Calculated properties

We ran r²SCAN on an O atom (neighbours Ga at 1.89 Å (which has 4 O), Zn at 1.96 Å (4 O), Zn at 2.02 Å (4 O), Ga at 2.09 Å (3 O); 3.23 Å from the defect) at an O vacancy holding one H (charge -1; as H on metal; the missing O was bonded to 2 Ga and 1 Zn; nearest metals Ga at 1.6 Å, Zn at 1.7 Å, Ga at 2.1 Å, Ga at 3.1 Å and Zn at 3.5 Å) in a-InGaZnO<sub>4</sub> obtained at a quenching rate of 3 K ps⁻¹ (remark: not checked against measurements; a learned potential made the glass; it may ionize in a larger cell; metals trap two of the electrons, and in HSE06 such forms are almost never as stable as charge +1; without the cell's charged background, about 0.2 eV higher per unit of positive charge; with the core hole its sign may differ) and found that its initial-state O 1s binding-energy shift (relative to its element's mean in the defect-free film) is 0.53 eV and its initial-state O 1s binding-energy shift (relative to the same atom without the defect) is -0.40 eV.